First-principles data

HfCp(NMe2)3 adsorbed on Si(100)-(2×1), with one NH2 and one H on each dimer, and every NH2 on the same side of the row (molecularly adsorbed at 0.85 per nm²) was studied in ωB97M-V//r2SCAN+rVV10 (remark: not checked against measurements), where its energy of adsorption, negative when adsorption is favorable equals -0.87 eV.
Within rev-vdW-DF2, atomic Cl on TaSi₂(101̄2), Si termination, precovered by 9.2 Cl per nm² (1.53 nm² surface supercell) (remark: this method missed its lab check on clean surfaces; the surface itself rearranges; the layer rearranges into a higher form than its reference, and a lower one may exist; an adsorbed state may be short-lived; the layer has a lower arrangement that the search missed; may include a further rebuilding of the surface; the layer is metastable) is found to have an Ead (negative = bound) of -2.52 eV and an E_ads − E_ads(clean surface), positive if weaker of 1.10 eV.
Ni(Me-amd)2 adsorbed on Al/Ni-terminated NiAl(110) precovered with 1.8 CH3CH(CH2)CH3 per nm² (1.64 nm² cell, Me-amd: N,N'-dimethylacetamidinate) was studied in RPBE//rev-vdW-DF2 (remark: the same calculation in rev-vdW-DF2 missed its lab check on clean surfaces), where its Ead (negative = bound) equals -0.86 eV and its E_ads − E_ads(clean surface), positive if weaker equals 0.12 eV.
Ru(CH2CHCHCH2)(CO)3 adsorbed on Ru(0001) precovered with 7.5 NH per nm² (1.59 nm² cell) was studied in r2SCAN+rVV10//rev-vdW-DF2 (remark: the same calculation in rev-vdW-DF2 missed its lab check on clean surfaces; a ligand is bound by another atom than usual; the layer has a lower arrangement that the search missed), where its Ead (negative = bound) equals -3.38 eV.
SiH₃CH₃ on the CH₃-modified Mo₃Si(110) slab (silicon termination, initial CH₃ surface density 7.4 per nm²) (1.35 nm² surface supercell) was studied in RPBE//rev-vdW-DF2 (remark: the same calculation in rev-vdW-DF2 missed its lab check on clean surfaces; the layer rearranges into a higher form than its reference, and a lower one may exist; the layer has a lower arrangement that the search missed), where its Ead (negative = bound) equals 1.06 eV and its E_ads − E_ads(clean surface), positive if weaker equals 1.81 eV.
atomic N adsorbed on amorphous Si3N4 with 4.3 F and 4.3 NH per nm² (coverage of 0.86 nm⁻²) was studied in ωB97M-V//r2SCAN+rVV10 (remark: not checked against measurements; one small patch, and a learned potential made the glass; the surface is metastable, as it has a lower form; a bond of the surface opens), where its energy of adsorption, negative when adsorption is favorable equals -2.70 eV and its adsorption energy referenced to half a gas-phase N₂ molecule equals 2.31 eV.
Rh(CH2CHCH2)3 adsorbed on Rh(111) was studied in rev-vdW-DF2 (remark: this method missed its lab check), where its Ead (negative = bound) equals -1.81 eV.
Within optB88-vdW//rev-vdW-DF2, Ti(N(CH3)2)2Cl2 adsorbed on Si-terminated C54-TiSi2(111) precovered with 5.1 I per nm² (1.36 nm² cell) (remark: the same calculation in rev-vdW-DF2 missed its lab check on clean surfaces) is found to have an Ead (negative = bound) of -0.85 eV.
Si₂Cl₆ on Si-terminated tetragonal MoSi₂(112) with 4.8 preadsorbed Br atoms per nm² (1.24 nm² surface supercell) was studied in optB88-vdW//rev-vdW-DF2 (remark: the same calculation in rev-vdW-DF2 missed its lab check on clean surfaces), where its Ead (negative = bound) equals -0.55 eV and its E_ads − E_ads(clean surface), positive if weaker equals 0.19 eV.
NO adsorbed on hydroxylated monoclinic HfO2(001), with 7.6 bridging OH per nm² (coverage 0.95 per nm², intact) was studied in HSE06-D3//r2SCAN+rVV10 (remark: not checked against measurements), where its energy of adsorption, negative when adsorption is favorable equals -0.34 eV.
Within r2SCAN+rVV10, CH4 adsorbed on GaN(0001), with H on three in four of the top Ga atoms (coverage 0.95 per nm², intact) (remark: not checked against measurements; the slab has an unscreened polarization field) is found to have an energy of adsorption, negative when adsorption is favorable of -0.36 eV.
Within rev-vdW-DF2//r2SCAN+rVV10, Mo(CO)₆ adsorbed on the fluorinated wurtzite ZnO(101̄0) surface with a surface F density of 11.9 nm⁻² (molecularly adsorbed at 0.75 per nm²) (remark: not checked against measurements; the surface is metastable, as it has a lower form) is found to have an energy of adsorption, negative when adsorption is favorable of -0.44 eV.
SiH₃N(CH₃)₂ on the PF₃-modified NiSi₂(111) slab (silicon termination, initial PF₃ surface density 1.7 per nm²) (1.15 nm² surface supercell) was studied in optB88-vdW//rev-vdW-DF2 (remark: the same calculation in rev-vdW-DF2 missed its lab check on clean surfaces; an adsorbed state may be short-lived), where its Ead (negative = bound) equals -1.47 eV and its E_ads − E_ads(clean surface), positive if weaker equals -0.51 eV.
Within ωB97M-V//r2SCAN+rVV10, MgCp2 adsorbed on hydroxylated α-Al2O3(0001), with 15.3 bridging OH per nm² (molecularly adsorbed at 0.73 per nm²) (remark: not checked against measurements; partly dissociated, with a bond stretched by over 18%) is found to have an energy of adsorption, negative when adsorption is favorable of -1.12 eV.
Within RPBE-D3//r2SCAN+rVV10, RuCp2 adsorbed on α-cristobalite SiO2(101) with 4.9 OCH3 per nm² (coverage 0.61 per nm², intact) (remark: not checked against measurements; distant slab atoms move, so it may depend on the cell's size) is found to have an energy of adsorption, negative when adsorption is favorable of -0.55 eV.
CHF3 adsorbed on bare Pt(111) (coverage 0.94 per nm², intact) was studied in vdW-DF2 (remark: the same calculation in r2SCAN+rVV10 missed its lab check), where its energy of adsorption, negative when adsorption is favorable equals -0.20 eV.